Computed values

formula & case & functional & remark & change in E$_{ads}$ with respect to the pristine surface (positive = less strongly bound) [eV] \\
\hline
MoCl$_4$ on Mo(110) with 10.7 preadsorbed Si atoms per nm² & in-plane cell area 1.12 nm² & rev-vdW-DF2 & this method missed its lab check on clean surfaces; an adsorbed state may be short-lived; it may split as it lands & 3.42 \\
RuO4 adsorbed on Ru(0001) precovered with 7.9 H per nm² & 1.02 nm² cell & rev-vdW-DF2 & this method missed its lab check on clean surfaces; an adsorbed state may be short-lived; it may split as it lands; a ligand has nearly left the adsorbed molecule & 0.41 \\